First-principles data

formula  system  functional  remark  minimum formation energy among the sites for charge +2 [eV]  minimum formation energy among the sites for charge 0 [eV]
low-density a-InGaZnO4 containing one V_O, ρ = 5.53 g cm⁻³  sample mean, E_F at the conduction-band edge, referenced to ½O2  HISS  a learned potential made the glass; not checked against measurements  3.35  2.82